DFT results

DFT-PBEsol predicts that a (001)-oriented surface of CoHfSi [Pnma] (film 14.0 angstroms in thickness) has an electron work function of 3.7 eV.
PET-OMat-S+D3(BJ) (machine-learned potential) predicts that PtS$_{4}$Se$_{2}$Sn$_{2}$ [Cm] (remark: doubtful: it relaxed to a cell whose proportions differ from the given one's by over 8%) has an incompressibility of 44 GPa.
DFT-PBEsol predicts that a sheet of Hf2PtSe4Te2 has a computed ε(lowest unoccupied) − ε(highest occupied) of 0.122 eV.
DFT-PBEsol gives As$_{2}$Sc$_{3}$Te [I4/mmm] an average DOS within approximately ±0.4 eV of the Fermi level of 0.352 states/eV per atom.
DFT-HSE06 gives Br$_{5}$Cs$_{2}$Ir [P4/mmm] a highest spin magnetic moment among all atomic sites of 0.003 Bohr magnetons.
HSE12s gives RuB [P63/mmc] a computed bandgap energy of 0.0 eV.
DFT-r2SCAN gives a gallium-on-indium substitution (Ga$_{In}$) (site 1 of 2) in Au$_{13}$In$_{3}$ [P$\bar{6}$m2] (1 in every 6 substituted) (remark: doubtful) a substitution energy E$_{sub}$ of 0.4 eV.
DFT-HSE06 gives a neutral tin interstitial (Sn$_{i}$) in O$_{2}$ScSn [R$\bar{3}$m] (periodic cell with 28 atoms) an average DOS within approximately ±0.4 eV of the Fermi level of 0.097 states/eV per atom.
TPSS gives GeMoSi$_{3}$W [P4mm] ((001) biaxial strain, ε$_{∥}$ = +0.75%) an average DOS within approximately ±0.4 eV of the Fermi level of 0.145 states/eV per atom.
MS0 predicts that the (110) surface of NaLi2Sb [Fm-3m] (16.7 Å film) has an ionization potential (IP) of 3.8 eV.
DFT-HSE06 predicts that a (110)-oriented film of Fe$_{4}$NiPt (thickness t ≈ 8 Å (ordered-cell indices), Ru substitution at the outermost Fe sites) has an average DOS within approximately ±0.2 eV of the Fermi level of 0.412 states/eV per atom, a near-E$_{F}$ spin polarization of -7.12 % and a highest spin magnetic moment among all atomic sites of 3.362 Bohr magnetons.
DFT (LDA) predicts that a neutral missing molybdenum atom (v$_{Mo}$) (next to 6 Al and 8 Mo) in Al$_{3}$Mo$_{4}$ [I4/mmm] (35-site supercell, μ_Al at the Al-rich limit) (remark: doubtful: it includes the strain energy of another functional's geometry) has a defect formation energy of 3.0 eV.
PET-OMat-S (machine-learned potential) gives a rhodium-on-germanium substitution (Rh$_{Ge}$) in CoGeMn$_{2}$ [F$\bar{4}$3m] (1 in every 8 substituted) a substitution energy E$_{sub}$ of 1.5 eV.
DFT-r2SCAN predicts that MgHfPt2Bi2 [Fdd2] has a unit-cell parameter a of 9.161 angstrom, a cell parameter along the b axis of 9.165 angstrom and a unit cell dimension c of 12.98 angstrom.
DFT-HSE06 gives a neutral S interstitial in BeCdSSe [P3m1] (36-atom cell) a computed largest eigenvalue gap in the neighborhood of the Fermi level of 2.103 eV and a computed ε(lowest unoccupied) − ε(highest occupied) of 2.103 eV.
DFT-PBEsol gives a (001)-oriented surface of N$_{4}$OSr$_{8}$ [F$\bar{4}$3m] (film 5.4 angstroms in thickness) a surface energy σ of 0.4 J m-2.
LAK predicts that a neutral missing sulfur atom (v$_{S}$) (next to 1 Mo and 2 Sn) in a sheet of MoS$_{6}$SnW (periodic cell with 27 atoms) (remark: doubtful: the moment doesn't fit the electron count, so bands are partly filled on this k-mesh) has a net magnetic moment of the simulation cell (spin only) of 1.5 Bohr magnetons and a highest spin magnetic moment among all atomic sites of 1.173 Bohr magnetons.
DFT-r2SCAN gives a (100)-oriented surface of Al$_{4}$Ti$_{2}$Y [I4/mmm] (film 3.4 angstroms in thickness) an electron work function of 4.5 eV.
vdW-DF-cx predicts that a neutral zirconium antisite on the iodine site (Zr$_{I}$) (site 2 of 2) in I$_{6}$RuZr [P31m] (periodic cell with 24 atoms) (remark: doubtful: the cell isn't fully relaxed) has a net magnetic moment of the simulation cell (spin only) of 0.994 Bohr magnetons and a highest spin magnetic moment among all atomic sites of 0.217 Bohr magnetons.
rMS-RPBEl gives a (11$\bar{2}$0)-oriented surface of Al$_{2}$BaPt [R3m] (film 4.4 angstroms in thickness) an electron work function of 2.9 eV.
DFT-PBEsol predicts that the (001) surface of Nb6Mo5Co [Immm] (20.2 Å film) has an average DOS within approximately ±0.2 eV of the Fermi level of 0.814 states/eV per atom.
SevenNet-0 (machine-learned potential) predicts that Bi substituting for As in La2Pt3As [Fmmm] (1 in 6) has a substitution energy E$_{sub}$ of 1.3 eV.
SevenNet-0 (machine-learned potential) gives Al$_{3}$Ni$_{4}$Zn [P4/mmm] (remark: without LO-TO splitting) a highest-frequency Γ mode without LO–TO splitting of 327 1/cm.
r2SCAN+SOC gives an arsenic-on-silicon substitution (As$_{Si}$) in RhSiV$_{6}$ [Pm$\bar{3}$] (1 in every 4 substituted) a substitution energy E$_{sub}$ of 0.2 eV.
DFT-PBEsol predicts that a (101)-oriented surface of TlSe-type thallium indium telluride (film 10.8 angstroms in thickness) has an ionization potential (IP) of 4.7 eV.
DFT-HSE06 predicts that B1 chromium mononitride (remark: not the ground state) has a magnetization M of 1.5 μ_B/atom.
BEEF-vdW predicts that La substituting for Ba in BaZn5 [Cmcm] (1 in 4) has an average DOS within approximately ±0.4 eV of the Fermi level of 0.421 states/eV per atom.
optB88-vdW gives Mg2YAg [Imm2] an average DOS within approximately ±0.4 eV of the Fermi level of 0.603 states/eV per atom.
r2SCAN+rVV10 predicts that Se$_{8}$Sn$_{2}$TiZr [P2] (remark: doubtful: it includes the strain energy of another functional's geometry) has a formation energy per atom of -0.9 eV atom⁻¹.
DFT-r2SCAN predicts that a neutral missing oxygen atom (v$_{O}$) in F$_{6}$Hg$_{2}$OZn$_{2}$ [Fd$\bar{3}$m] (periodic cell with 44 atoms) has a computed largest eigenvalue gap in the neighborhood of the Fermi level of 1.787 eV and a computed ε(lowest unoccupied) − ε(highest occupied) of 1.787 eV.
MACE-MPA-0 (machine-learned potential) predicts that a (110)-oriented surface of Ag$_{4}$Al$_{3}$Cu [P2/m] (film 12.3 angstroms in thickness) has a surface energy σ of 0.7 J m-2.
HSEsol gives a neutral Mg vacancy in Mg2La3In4 [C2/m] (36-atom cell) an average DOS within approximately ±0.4 eV of the Fermi level of 0.509 states/eV per atom.